First-principles data

According to PBEsol on r²SCAN+rVV10 geometries, a free-standing (011) film of 7 cation layers cut from monoclinic (P21/c) Hf0.5Zr0.5O2 (Hf and Zr in alternate planes, bare) (remark: not checked against measurements) has a surface energy (mean of both faces) of 1.70 J/m², an energy relative to the bulk monoclinic (P21/c) phase of 569.9 meV per cation and a magnitude of the difference between its faces' vacuum levels of 0.38 eV. According to one-shot HSE06 on r²SCAN+rVV10 orbitals and geometries, a free-standing (-101) film of 8 cation layers cut from monoclinic (P21/c) ZrO2 (with 3 HCl taken up on each face per 35 Å² cell) (remark: not checked against measurements) has a surface energy (mean of both faces, relative to the crystal and free HCl at 0 K) of -0.22 J/m², an energy relative to the bulk monoclinic (P21/c) phase and free HCl at 0 K of -60.1 meV per cation and an energy change from the bare film (per HCl taken up, negative if favorable) of -1.167 eV.